Simulation summary

monoclinic HfPt3S8 [C2/m], free-standing 2D crystal, 1L nanosheet by rVV10 → ΔEf -0.6 eV per atom